DFT results

Compound  Space group  System  Functional  Calculated band gap [eV]
(100)-oriented MnFeSi2 surface  P2_1  8.9 Å film  hybrid DFT (HSE06)  0.00